{"compound": "AuSn2Sb", "space_group": "R-3m", "method": "LDA", "density of electronic states g(E) within roughly 0.2 eV on either side of the Fermi level [states/eV per atom]": 0.436, "average band velocity magnitude at EF [10⁵ m/s]": 9.735}